First-principles data

We ran DFT (r2SCAN) on monoclinic SiS2 (space group P21/c, No. 14) (remark: doubtful: it includes the strain energy of another functional's geometry) and found that its energy relative to the Ibam structure is 0.690 meV/atom.